ScNi2In (Immm) / PBEsol (remark: doubtful: the average over energy may be far from the value at the Fermi level itself, and can even change the other way) / N(E) within ~0.4 eV of E_F 0.665 states/eV per atom
PtWTi2 (Fm-3m) / PBEsol / room-temperature resistivity 13.0 μΩ-cm
AuPtScMg (F-43m), on the lattice of MgScPtCu / PBEsol / N(E) within ~0.2 eV of E_F 0.441 states/eV per atom / ⟨v_F⟩ 8.442 10⁵ m/s
Ag5Cu3 (P4/mmm), -1.5% uniaxial strain along [110] / PBEsol / N(E) within ~0.2 eV of E_F 0.271 states/eV per atom / energy relative to the unstrained structure 0.807 meV/atom / uniaxial normal stress (compression negative) -1.239 GPa
ordered Mg0.5Hg0.25Zn0.25Se0.25Te0.75 (Cm) / PET-OMat-S (machine-learned potential) / shear modulus (VRH average) 14.14 GPa / aggregate Young's modulus Y (VRH) 37.56 GPa / maximum zone-centre phonon frequency ω_max of the modelled cell 275.6 cm⁻¹ / mixing enthalpy with respect to Cm Mg3ZnSeTe3 and Cm Hg3ZnSeTe3 16.82 meV/atom / polycrystalline Poisson's ratio ν (Hill average) 0.329 / longitudinal sound speed in the polycrystalline material 3.323 km s⁻¹
SrRaSTe (R3m) / r2SCAN / ΔE_f -2.15 eV per atom
HfBaN2 (I-42d) / r2SCAN / average high-frequency dielectric constant 5.874 / mean long-wavelength refractive index 2.424 / refractive index difference n_e − n_o -0.103
Ba3Sr3Zn2 (Immm) / PBEsol / N(E) within ~0.4 eV of E_F 1.090 states/eV per atom / shear modulus (VRH average) 10.84 GPa / aggregate Young's modulus Y (VRH) 26.20 GPa / maximum zone-centre phonon frequency ω_max of the modelled cell 110.6 cm⁻¹ / mixing enthalpy with respect to P4/mmm Sr3Zn and P4/mmm Ba3Zn -0.557 meV/atom / polycrystalline Poisson's ratio ν (Hill average) 0.208